Simulation summary

According to DFT-r2SCAN, an O atom (bonded to 2 In and 1 Ga; 2.69 Å from the defect) (the lower in shift of 2 such) at an O vacancy holding two H (charge 0; as two H on metals; the missing O was bonded to 3 In and 1 Ga; nearest metals In at 1.9 Å, In at 2.1 Å, Ga at 2.4 Å, In at 2.5 Å and In at 3.9 Å) in a-In-Ga-O (cation ratio In:Ga = 1:1) (remark: not checked against measurements; a learned potential made the glass; with the core hole its sign may differ) has an initial-state O 1s binding energy relative to the average for oxygen in the defect-free film of -0.13 eV and an O 1s binding energy shift without final-state effects, relative to the same atom in the absence of the defect of -0.27 eV.
At the DFT-r2SCAN level, an O atom (bonded to 2 Ga and 2 Zn; 3.00 Å from the defect) at an O vacancy holding one H (charge +1; as H on metal; the missing O was bonded to 2 Ga and 1 Zn; nearest metals Ga at 1.8 Å, Zn at 2.0 Å, Ga at 2.8 Å, Zn at 3.3 Å and Ga at 3.5 Å) in amorphous mixed oxide of indium, gallium and zinc in the atomic proportions 1:3:2 (remark: not checked against measurements; a learned potential made the glass; includes a lasting rearrangement of the glass; without the cell's charged background, about 0.2 eV higher per unit of positive charge; with the core hole its sign may differ) shows an initial-state O 1s binding energy relative to the average for oxygen in the defect-free film of 0.18 eV and an O 1s binding energy shift without final-state effects, relative to the same atom in the absence of the defect of -0.28 eV.
At the DFT-r2SCAN level, an O atom (neighbours Ga at 1.81 Å (which has 4 O), Zn at 1.95 Å (4 O), Zn at 1.95 Å (4 O); 3.18 Å from the defect) at an O vacancy holding one H (charge +1; as H on metal; the missing O was bonded to 1 Ga and 3 Zn; nearest metals Zn at 1.7 Å, Zn at 2.1 Å, Zn at 2.2 Å, Ga at 3.0 Å and Zn at 3.4 Å) in a-Ga-Zn-O (cation ratio Ga:Zn = 1:5) (remark: not checked against measurements; a learned potential made the glass; without the cell's charged background, about 0.2 eV higher per unit of positive charge; with the core hole its sign may differ) shows an initial-state O 1s binding energy relative to the average for oxygen in the defect-free film of -0.44 eV and an O 1s binding energy shift without final-state effects, relative to the same atom in the absence of the defect of -0.78 eV.
According to DFT-r2SCAN, an O atom (bonded to 3 In and 1 Ga; 2.86 Å from the defect) at an O vacancy holding one H (charge +1; as H on metal; the missing O was bonded to 3 In and 1 Ga; nearest metals In at 2.1 Å, In at 2.3 Å, In at 2.3 Å, Ga at 2.4 Å and Ga at 3.7 Å) in amorphous mixed oxide of indium, gallium and zinc in the atomic proportions 3:2:1 (remark: not checked against measurements; a learned potential made the glass; without the cell's charged background, about 0.2 eV higher per unit of positive charge; with the core hole its sign may differ) has an initial-state O 1s binding energy relative to the average for oxygen in the defect-free film of 0.36 eV and an O 1s binding energy shift without final-state effects, relative to the same atom in the absence of the defect of 0.19 eV.
According to DFT-r2SCAN, an O atom (bonded to 2 In and 2 Ga; 3.23 Å from the defect) at interstitial H (charge -1; as H on metal; nearest metals Ga at 1.7 Å, In at 1.9 Å, Ga at 3.0 Å, In at 3.2 Å and In at 3.4 Å) in amorphous In-Ga oxide (In:Ga = 2:1) (remark: not checked against measurements; a learned potential made the glass; the structure isn't a minimum in HSE06; usually not the lowest form at this charge; without the cell's charged background, about 0.2 eV higher per unit of positive charge; with the core hole its sign may differ) has an initial-state O 1s binding energy relative to the average for oxygen in the defect-free film of 0.16 eV and an O 1s binding energy shift without final-state effects, relative to the same atom in the absence of the defect of -0.11 eV.
At the DFT-r2SCAN level, an O atom (bonded to 3 Ga; 3.11 Å from the defect) at interstitial H (charge -1; as a hydroxyl; nearest metals Ga at 2.5 Å, Zn at 2.6 Å, Zn at 2.7 Å, Ga at 2.7 Å and Ga at 3.6 Å) in a-Ga-Zn-O (cation ratio Ga:Zn = 1:1) (remark: not checked against measurements; a learned potential made the glass; metals trap two of the electrons; includes a lasting rearrangement of the glass; without the cell's charged background, about 0.2 eV higher per unit of positive charge; with the core hole its sign may differ) shows an initial-state O 1s binding energy relative to the average for oxygen in the defect-free film of 0.18 eV and an O 1s binding energy shift without final-state effects, relative to the same atom in the absence of the defect of 0.04 eV.
At the DFT-r2SCAN level, an O atom (bonded to 3 In; 3.25 Å from the defect) at an O vacancy with one H 3.7 Å away (charge -1; as H on metal; the missing O was bonded to 3 In; the metals nearest to the vacant site are In at 1.9 Å, In at 2.0 Å, In at 2.4 Å, In at 2.7 Å and Zn at 4.0 Å) in a-In-Zn-O (cation ratio In:Zn = 5:1) (remark: not checked against measurements; a learned potential made the glass; the structure isn't a minimum in HSE06; it may ionize in a larger cell; metals trap two of the electrons, and in HSE06 such forms are almost never as stable as charge +1; without the cell's charged background, about 0.2 eV higher per unit of positive charge; with the core hole its sign may differ) shows an initial-state O 1s binding energy relative to the average for oxygen in the defect-free film of -0.45 eV and an O 1s binding energy shift without final-state effects, relative to the same atom in the absence of the defect of 0.05 eV.
According to DFT-r2SCAN, an O atom (bonded to 1 In, 1 Ga and 1 Zn; 2.92 Å from the defect) at an O vacancy (charge 0; the missing O was bonded to 4 In; nearest metals In at 1.8 Å, In at 2.1 Å, In at 2.4 Å, In at 2.6 Å and In at 3.8 Å) in amorphous mixed oxide of indium, gallium and zinc in the atomic proportions 3:1:1 (remark: not checked against measurements; a learned potential made the glass; with the core hole its sign may differ) has an initial-state O 1s binding energy relative to the average for oxygen in the defect-free film of -0.02 eV and an O 1s binding energy shift without final-state effects, relative to the same atom in the absence of the defect of 0.24 eV.
According to DFT-r2SCAN, an O atom (bonded to 3 In and 1 Zn; 2.55 Å from the defect) at an O vacancy holding one H (charge -1; as H on metal; the missing O was bonded to 3 In; nearest metals In at 1.9 Å, In at 2.0 Å, In at 2.7 Å, Zn at 3.0 Å and Zn at 3.1 Å) in a-In-Zn-O (cation ratio In:Zn = 2:1) (remark: not checked against measurements; a learned potential made the glass; it may ionize in a larger cell; metals trap two of the electrons, and in HSE06 such forms are almost never as stable as charge +1; without the cell's charged background, about 0.2 eV higher per unit of positive charge; with the core hole its sign may differ) has an initial-state O 1s binding energy relative to the average for oxygen in the defect-free film of -0.17 eV and an O 1s binding energy shift without final-state effects, relative to the same atom in the absence of the defect of -0.17 eV.
According to DFT-r2SCAN, an O atom (bonded to 2 Ga and 1 Zn; 2.67 Å from the defect) at an O vacancy (charge 0; the missing O was bonded to 1 In, 1 Ga and 1 Zn; nearest metals Ga at 1.6 Å, In at 1.6 Å, Zn at 2.0 Å, In at 3.3 Å and Zn at 3.4 Å) in amorphous mixed oxide of indium, gallium and zinc in the atomic proportions 2:1:2 (remark: not checked against measurements; a learned potential made the glass; with the core hole its sign may differ) has an initial-state O 1s binding energy relative to the average for oxygen in the defect-free film of 0.28 eV and an O 1s binding energy shift without final-state effects, relative to the same atom in the absence of the defect of -0.13 eV.
At the DFT-r2SCAN level, an O atom (bonded to 2 Ga and 1 Zn; 2.87 Å from the defect) at two interstitial H from a split H2 (charge 0; as one H on metal and a hydroxyl; the metals nearest to either H are Ga at 1.6 Å, Ga at 2.4 Å, Ga at 2.5 Å, Zn at 2.8 Å and Ga at 3.0 Å) in amorphous Ga-Zn oxide (Ga:Zn = 5:1) (remark: not checked against measurements; a learned potential made the glass; with the core hole its sign may differ) shows an initial-state O 1s binding energy relative to the average for oxygen in the defect-free film of 0.11 eV and an O 1s binding energy shift without final-state effects, relative to the same atom in the absence of the defect of 0.53 eV.
At the DFT-r2SCAN level, an O atom (neighbours Ga at 1.79 Å (which has 4 O), In at 2.08 Å (5 O), In at 2.11 Å (6 O)) in amorphous mixed oxide of indium, gallium and zinc in the atomic proportions 2:3:1 (defect-free, quenched sample 8) (remark: not checked against measurements; a learned potential made the glass) shows an initial-state O 1s binding energy relative to the average for oxygen in the defect-free film of -0.03 eV.